Computed values

| Crystal | Symmetry | Method | Electron-phonon resistivity at 300 K [micro-ohm cm] |
|---|---|---|---|
| Au4Ag | I4/mmm | GGA-PBEsol | 2.7 |